DFT results

Compound & System & Method & Remark & Quadrupole coupling C_Q of ¹⁷O [MHz] \\
\hline
low-density a-InGaZnO$_{4}$ (ρ = 4.75 g/cm³) & O atom (bonded to 1 In, 1 Ga and 2 Zn at 1.89 to 2.41 Å), defect-free, quenched sample 6 & HSE06 on r2SCAN geometries & such values missed their lab check; a learned potential made the glass & -2.91 \\